Calculated properties

Compound & Space group & Case & Method & Remark & Result \\
\hline
single layer of SnS-type PbSe & - & relaxed from a polar start & r²SCAN+rVV10 & not checked against measurements; it has no polar well & shortest Pb-Se distance (Pb with 5 neighbors) 2.79 Å; longest Pb-Se distance (Pb with 5 neighbors) 3.09 Å \\
single Cl atom on free-standing monolayer 1H-WS2 with two S vacancies, one per face, as close together as possible & - & where it lands & RPBE-D3(0) on r²SCAN+rVV10 geometries & - & net spin moment 1 μB \\
the reaction Ir(CH2CHCH2)(CH2CCH2)* → Ir(CH2CHCH2)* + CH2CCH2* on Si-terminated IrSi(011) (axes b < a < c) precovered with 15.3 Si per nm² & - & 1.57 nm² cell & harmonic transition-state theory on rev-vdW-DF2 & this method missed its lab check on clean surfaces' barriers; the surface itself rearranges; an adsorbed state may be short-lived; the saddle has no imaginary mode on a rigid slab; the layer is metastable; the saddle is mainly another motion than the bond's breaking & log10 of the backward rate constant in s⁻¹ (300 °C, per site at unit coverages) -10.3 \\
[Ca(C2H4O7P2)(H2O)5]²⁻(aq) & - & pentagonal bipyramidal, singlet, ligand bound by 2 phosphoryl O, protonated at alcohol O; ligand, in any protonation state: 1-hydroxyethane-1,1-diphosphonate & B3LYP-D4/C-PCM with 12 explicit outer waters & - & mean bond length from Ca to the ligand's phosphoryl O 2.338 Å; mean bond length from Ca to water 2.486 Å; number of hydrogen bonds donated to the outer waters 5; number of hydrogen bonds accepted from the outer waters 12 \\
reaction cyclo[C(C)CHCHCHCH]* → CHCHC(C)CHCH* on Si-terminated HfSi(210) (axes b < c < a) & - & - & r²SCAN+rVV10//rev-vdW-DF2 & not checked against measurements & reaction energy (each species adsorbed separately) 0.45 eV \\
4H-SiC(0001):H (1 ML H on the top Si layer) after substitution of 12.2 H nm⁻² by Br & - & reaction H(surface) + HBr(g) → Br(surface) + H2(g), 0.98 nm² cell & HSE06//r²SCAN+rVV10 & r2SCAN+rVV10 missed its lab check on metals; a rebuilt layer, which a real surface needn't reach; on the hexagonally stacked one of this polytype's two terraces & mean reaction energy (from zero up to this coverage) 0.41 eV; mean reaction energy (from 9.2 per nm² up to this coverage) 1.75 eV \\
solution-phase oxidation by HO2⁻ of the Si–Ge linkage in Si(OH)3–Ge(GeH3)3 (a cluster mimicking SiGe, with water as solvent) & - & 3 further explicit waters, etchant at 1 mol/L, multistep oxidation & PBE0-D3(BJ)/SMD//B3LYP-D4 & this method missed its lab check; a structure keeps a stray imaginary mode & Gibbs energy of the reactant complex relative to the separated reactants (25 °C) -22.6 kJ/mol \\
gas-phase protolysis WH2Cp2 + HBr → WHCp2Br + H2 & - & - & ωB97M-V//ωB97X-D3(BJ) & this method missed its lab check on transition metals' reaction enthalpies & reaction enthalpy at 298 K -68.3 kJ/mol; Gibbs energy of reaction at 100 °C and 1 bar -58.9 kJ/mol; Gibbs energy of reaction at 200 °C and 1 bar -56.5 kJ/mol; Gibbs energy of reaction at 300 °C and 1 bar -54.2 kJ/mol; Gibbs energy of reaction at 400 °C and 1 bar -52.0 kJ/mol \\
monoclinic HfO2 & P21/c & C on O's site next to Sn on Hf's site, on the O site with 3 Hf neighbours at a mean 2.08 Å, net spin 1 μB at charge +3 and 0 μB at charge +2 & DD-r²SCAN & it has rearranged away from the named sites; one charge is never the lowest (negative U); the host also self-traps holes; such barriers missed their lab check, and real ones can be far lower & classical capture barrier from the configuration-coordinate curves (hole capture at charge +2) 0.56 eV; Marcus capture barrier (hole capture at charge +2) 0.28 eV \\
O₁ on bare wurtzite ZnO(10-10) & - & - & r²SCAN+rVV10 & this method missed its lab check on barriers; the search for paths was incomplete; assumes that the spin changes freely along the path & hopping diffusion barrier in the easiest direction 0.693 eV; hopping diffusion barrier in the second easiest direction 0.705 eV \\
amorphous indium zinc oxide with an atomic In:Zn ratio of 1:3 & - & Zn atom (bonded to 4 O; 2.38 Å from the defect) at interstitial H (charge +1; as a hydroxyl; nearest metals Zn at 2.4 Å, Zn at 2.5 Å, In at 2.6 Å, In at 2.7 Å and In at 2.7 Å) & DFT (r2SCAN) & not checked against measurements; a learned potential made the glass; without the cell's charged background, about 0.2 eV higher per unit of positive charge; with the core hole its sign may differ & initial-state Zn 1s binding-energy shift (relative to its element's mean in the defect-free film) 0.21 eV; initial-state Zn 1s binding-energy shift (relative to the same atom without the defect) 0.01 eV \\
hexagonal WC & P-6m2 & tin diffusing by the vacancy mechanism, on W's site, paired with a vacancy of W & RPBE on r²SCAN geometries & the same calculation in r2SCAN missed its lab check & activation energy of diffusion at a fixed vacancy concentration 3.17 eV \\
α-cristobalite SiO2(101) with 4.9 single silanols per nm² & - & band of the O-H stretch of weakly hydrogen-bonded OH bonded to Hf and Si (one mode per cell) at the reacting site after the step O-HfI3* + NH3 → O-HfI2(NH2)* + HI (earlier: HfI4 binds at O-H and loses I as HI), 1.6 nm² cell & DFT-PBEsol & another conformer than in r2SCAN+rVV10; the product may have lower forms & mean length of the stretching bonds 0.986 Å \\
gaseous BCl2(PH3) & - & name: dichloro(phosphine)boron & binary-encounter-Bethe (BEB) theory on G0W0 levels//ωB97X-D3(BJ) & this method missed its lab check & peak total electron-impact ionization cross section 14.4 Å² \\
pristine RuAl(110) & - & ordered monolayer of the amine C4H11N (R-NH2 → RNH2*, R = butyl) & optB88-vdW on rev-vdW-DF2 geometries & this kind of calculation missed its lab check; r2SCAN+rVV10's magnetism here may be an artefact & packing density with the lowest energy per molecule (out of 3.19, 3.99 and 5.32) 3.19 molecules/nm² \\
a-SiO2 on a-InGaZnO4 (model 2) & - & O atom (bonded to 1 Ga at 2.05 Å, 2 Zn at 2.05 to 2.13 Å and 1 In at 2.09 Å; 2.9 Å from the defect's centre; 6.2 Å into the amorphous InGaZnO4 from the interface) at an O vacancy with added F (charge +1; 3.5 Å into the amorphous InGaZnO4 from the interface) in a stack & PBEsol ΔSCF on HSE06 geometries & atoms' shifts narrowly missed their lab check; one small model of the interface & core-level O 1s binding-energy shift (relative to the mean line inside the amorphous InGaZnO4 without the defect) 0.09 eV; initial-state part of the O 1s shift (relative to the mean line inside the amorphous InGaZnO4 without the defect) 0.31 eV; final-state (screening) part of the O 1s shift (relative to the mean line inside the amorphous InGaZnO4 without the defect) -0.22 eV \\
fcc Rh Σ11 (113)[1-10] symmetric tilt grain boundary containing Cr solute & - & substituting for Rh 2.3 Å from the boundary plane, one solute atom per 0.84 nm² & DFT (r2SCAN) & this method missed its lab check & segregation energy from a substitutional site in bulk Rh (negative if bound) 0.04 eV \\
low-density amorphous InGaZnO4 (4.75 g/cm³) & - & O atom (of a hydroxyl; neighbours Ga at 1.91 Å (which has 4 O), Zn at 1.93 Å (3 O); H at 0.994 Å; 0.99 Å from the defect) at two interstitial H from a split H2 (charge 0; as one H on metal and a hydroxyl; the metals nearest to either H are Zn at 1.6 Å, Ga at 2.5 Å, Zn at 2.5 Å, Ga at 3.2 Å and In at 3.7 Å) & LAK ΔSCF on r²SCAN geometries & a learned potential made the glass & core-level O 1s binding-energy shift (relative to its element's mean in the defect-free film) 1.89 eV \\
initially adsorbate-free monoclinic ZrO2(001) (restructured, HF uptake of 8.4 molecules nm⁻²) & - & 1.07 nm² cell & r²SCAN+rVV10 & a rebuilt layer, which a real surface needn't reach & shift of the vacuum level from the unmodified surface (against the potential deep in the slab) -0.31 eV \\
Si→Ti substitution at the coincident-site-lattice interface of C54 TiSi2(001) and 2H (wurtzite) AlN(000-1) with N termination & - & substituting for Si 2.8 Å from the interface plane, one antisite atom per 0.79 nm², matched at 4:9 surface cells, rotated by 0.1°, AlN strained by 2.5% and 1.9%, with a the shortest axis and c the longest & DFT (r2SCAN) & not checked against measurements; an idealized interface, with no sites tried inside the AlN & segregation energy from a substitutional site in bulk TiSi2 (negative if bound) -2.30 eV \\
dissociation of adsorbed N2H4 into adsorbed NH2NH and H on Mo(321) with 2.4 preadsorbed Cp ligands per nm² & - & 1.67 nm² cell & RPBE//rev-vdW-DF2 & the layer has a lower arrangement that the search missed & activation barrier from the adsorbed reactant 0.48 eV; reverse activation barrier from the separately adsorbed products 1.19 eV \\
SiO2 on the polar faces of 4H-SiC & - & O atom (bonded to 3 Si at 1.89 to 1.92 Å; 0.3 Å from the defect's centre; 0.9 Å into the 4H-SiC from the interface at the Si face (0001) of 4H-SiC) at a C vacancy (charge +2; 1.3 Å into the 4H-SiC from the interface at the Si face (0001) of 4H-SiC) in a stack & PBEsol ΔSCF on HSE06 geometries & atoms' shifts narrowly missed their lab check; one small model of the interface; atoms move off their sites & core-level O 1s binding-energy shift (relative to the same atom without the defect) 2.18 eV; initial-state part of the O 1s shift (relative to the same atom without the defect) 3.34 eV; final-state (screening) part of the O 1s shift (relative to the same atom without the defect) -1.16 eV \\
aqueous Y-O scission with the HF/H3O⁺ pair as the etchant (Y(OH)2(H2O)-OY(OH)2(H2O) cluster for Y2O3) & - & 3 further explicit waters, etchant at 1 mol/L, its parts already together, a path on which the metal first binds the new group & PBE0-D3(BJ)/SMD//B3LYP-D4 & this method missed its lab check; the change with temperature is unreliable; the metal has fewer neighbors than in many solids, so may react far more easily than its film; the metal may hold too few waters; ωB97M-V's barriers on metals are below measured ones; forms with a further bridge, which can be much lower, were left out & log10 of the Eyring rate per bond in s⁻¹ (80 °C, 1 mol/L of preassociated etchant) 6.5 \\
amorphous Ga-Zn oxide (Ga:Zn = 5:1) & - & O atom (bonded to 3 Ga; 3.46 Å from the defect) at an O vacancy (charge 0; the missing O was bonded to 3 Ga; nearest metals Ga at 1.6 Å, Ga at 1.7 Å, Ga at 2.1 Å, Zn at 2.8 Å and Ga at 3.0 Å) & DFT (r2SCAN) & not checked against measurements; a learned potential made the glass; with the core hole its sign may differ & initial-state O 1s binding-energy shift (relative to its element's mean in the defect-free film) -0.40 eV; initial-state O 1s binding-energy shift (relative to the same atom without the defect) -0.05 eV \\